Calculated properties

formula; symmetry; case; functional; remark; result
tetragonal BaMg2Ga2N4; P4/m; -; r2SCAN; -; average volume per atom 13.4 A^3/atom
monoclinic Nb2O2F3; C2/c; (100) surface plane; r2SCAN; -; valence band maximum below the vacuum level 5.58 eV
AgZn2O(BO3); P21/c; -; r²SCAN+rVV10; -; net spin moment 0.00 Bohr magnetons per atom
ZnSnBi2; I-42d; (101) surface; r2SCAN; -; r2SCAN energy change on adsorption of CH4 without dissociation -0.09 eV
CdBeSe2; P-4m2; -; r²SCAN+rVV10; no self-trapped carrier was found; hole self-trapping energy 0.00 eV
antiperovskite Ce3AlN; Pm-3m; -; r2SCAN; -; "elongation of the equilibrium crystal habit 1; degree of flatness of the equilibrium particle shape 1; percentage area of the main crystallographic form in the equilibrium habit 56 %; area-weighted mean surface energy from the Wulff construction 1.062 J/m^2; formation energy ΔEf for a 5 nm crystallite -0.675 eV/atom; ECS sphericity 0.93"
trigonal W2Ga; P-3m1; -; r2SCAN; -; average volume per atom 15.5 A^3/atom
FeCo3B4; Pm; -; PBEsol; -; "maximum local moment m_max 0.81 Bohr magnetons; volume magnetization μ0M 0.17 T; absolute DOS spin polarization at EF 55 %; energy change from FM to the most stable non-FM ordering 8 meV per magnetic atom"
Y3NiAl3Ge2; P-62m; -; r2SCAN; -; "modulus of rigidity (G) 63 GPa; Young's modulus 153 GPa"
tetragonal CuCd2GaSe4; I-42m; -; r²SCAN+rVV10; -; bulk elastic modulus 62 GPa
NbFeAl; Cmcm; -; r2SCAN; -; "vF (rms) 1.65 10⁵ m/s; ωp,a 2.20 eV; ωp,b 1.80 eV; c-axis plasma energy ħω_p 2.31 eV"
rhombohedral Ca2Zn7; R-3m; (11-29) surface plane; r2SCAN; -; surface energy σ 0.97 J/m^2
orthorhombic HfTaB2; Pmmn; -; r2SCAN; -; net spin moment 0.00 Bohr magnetons per atom
ScZn11Al; C2/m; (20-1) surface; r2SCAN; -; surface energy σ 1.12 J/m^2
Rh18Zn10AlB8; P4/mbm; -; r2SCAN; -; "modulus of rigidity (G) 89 GPa; Young's modulus 235 GPa"
trigonal SrCu2GeS4; P3221; neutral v_{S} center; r2SCAN; -; vacancy-induced change in total magnetic moment 0.00 Bohr magnetons